First-principles data

Q: What does CCSD(T)//ωB97X-D3(BJ) give for gaseous TiEt (name: ethyltitanium) (remark: not checked against measurements)?
A: The vertical IP is 6.29 eV, the IE_ad (rearranged cation structure) is 5.97 eV, the vertical first electron affinity is 0.85 eV, the adiabatic EA is 0.89 eV and the anion VDE is 0.90 eV.

Q: What does ωB97M-V//PBE0-D3(BJ) give for the gas-phase reaction BiH2(NHMe) → BiH + MeNH2 (remark: not checked against measurements; spin-orbit coupling is treated only roughly)?
A: The ΔrH(298 K) is -23.6 kJ/mol, the Gibbs free energy of reaction at 298 K and 1 bar is -62 kJ/mol, the Gibbs free energy of reaction at 500 K and 1 bar is -88 kJ/mol and the Gibbs free energy of reaction at 700 K and 1 bar is -113 kJ/mol.

Q: What does r²SCAN give for a Ga atom (bonded to 4 O; 3.49 Å from the defect) at interstitial H (charge -1; as a hydroxyl; nearest metals Zn at 2.3 Å, Ga at 2.4 Å, Ga at 2.4 Å, In at 2.8 Å and In at 2.9 Å) in amorphous oxide with a metal composition of In:Ga:Zn = 2:2:1 (remark: not checked against measurements; a learned potential made the glass; it may ionize in a larger cell; metals trap two of the electrons, and in HSE06 such forms are almost never as stable as charge +1; without the cell's charged background, about 0.2 eV higher per unit of positive charge; with the core hole its sign may differ)?
A: The initial-state contribution to the Ga 1s binding energy shift from the average over Ga atoms in the defect-free film is -0.14 eV and the initial-state Ga 1s core-level binding energy shift relative to the same atom in the defect-free structure is -0.21 eV.

Task: estimate the rev-vdW-DF2 result for the reaction SiF4* → SiF3* + F* on Ni-terminated δ-Ni2Si(100) (axes b < a < c) (remark: not checked against measurements).
Answer: reaction energy for separately adsorbed reactants and products -0.18 eV